Simulation summary

formula, space group, system, method, computed band-gap energy [eV], lab value
SiO2 (silica), Cc, +3% [010]/[001] shear strain, HSE06, 7.39, "unstrained SiO2 (amorphous, fused silica): band gap 8.9 eV"
Ag2In4BiSbSe4, C222, -, PBE0, 0.50, -
Hf4ZrS9Te, P3m1, "+1% biaxial strain in (0001), no Poisson relaxation", r2SCAN+D3(BJ), 0.00, -
P (phosphorus), Pa-3, pressurized to 4.5 GPa, HSE06+D3(BJ), 0.00, "P (black phosphorus, Cmce) at ambient pressure: band gap 0.3 eV (bulk)"